crystal & system & method & bond length from Ta to the ligand's O on N [Å] & bond length from Ta to the ligand's carbonyl O [Å] & shortest Ta–OH bond length [Å] & largest Ta–O(hydroxido) bond distance [Å] \\
\hline
[Ta(C$_{2}$H$_{4}$NO$_{2}$)(OH)$_{4}$] dissolved in water & distorted octahedral, singlet, ligand bound by 1 O on N and 1 carbonyl O, protonated at amide N; ligand, in any protonation state: acetohydroxamate & B3LYP-D4/C-PCM with no outer waters & 2.127 & 2.151 & 1.911 & 1.965 \\